HSE06-D3(BJ) on r²SCAN+rVV10 geometries predicts that an antiparallel bilayer of BN midway between Ab Ba and Ab Cb stacking (sites lettered from the bottom, anions in capitals) (remark: not checked against measurements; sensitive to the layer spacing, which this method didn't relax) has an energy relative to Ab Ba stacking of 5.67 meV per unit cell.